Calculated properties

HSE06 hybrid DFT run on monoclinic ZrO2 [P21/c], Mg on Zr's site next to Ta on Zr's site (remark: the host may rearrange around Mg_Zr–Ta_Zr(+1)) finished: binding energy E_b for Mg_Zr⁰ + Ta_Zr⁺ -> (Mg_Zr-Ta_Zr)⁺ (energy cost of separating the pair) = 0.13 eV
PBE0 run on monoclinic HfO₂ [P2₁/c], (Y_Hf–Y_Hf) defect complex (remark: the host may rearrange around Y_Hf–Y_Hf(+1); the host may rearrange around Y_Hf(+1)) finished: binding energy E_b for Y_Hf⁰ + Y_Hf⁺ -> (Y_Hf-Y_Hf)⁺ (energy cost of separating the pair) = 0.43 eV
r2SCAN meta-GGA run on alpha-Al₂O₃, (V_O–C_Al) defect complex (remark: C_Al–v_O(-2) can rearrange into a lower defect; C_Al–v_O can rearrange into a lower defect; the host may rearrange around C_Al(-2)) finished: binding energy E_b for C_Al²⁻ + V_O⁰ -> (C_Al-V_O)²⁻ (energy cost of separating the pair) = 2.30 eV
r2SCAN meta-GGA run on quartz (SiO₂) [P3₂21], (Cuᵢ–Ga_Si) defect complex (remark: the host may rearrange around Ga_Si–Cu_i(-2); the host may rearrange around Cu_i(-1)) finished: binding energy E_b for Ga_Si⁻ + Cuᵢ⁻ -> (Ga_Si-Cuᵢ)²⁻ (energy cost of separating the pair) = -0.14 eV
HSE06 hybrid DFT run on 3C-SiC, (O_C–N_C) defect complex finished: binding energy E_b for N_C⁺ + O_C²⁺ -> (N_C-O_C)³⁺ (energy cost of separating the pair) = -0.88 eV, binding energy E_b for N_C⁺ + O_C⁺ -> (N_C-O_C)²⁺ (energy cost of separating the pair) = -0.50 eV, binding energy E_b for N_C⁺ + O_C⁰ -> (N_C-O_C)⁺ (energy cost of separating the pair) = -0.17 eV
r2SCAN meta-GGA run on Hf1 O4 Zr1 [Pc], (V_Zr–V_O) defect complex, ordered alloy phase (remark: the host may rearrange around v_O–v_Zr(0); v_Zr can rearrange into a lower defect) finished: binding energy E_b for V_O²⁺ + V_Zr²⁻ -> (V_O-V_Zr)⁰ (energy cost of separating the pair) = 2.10 eV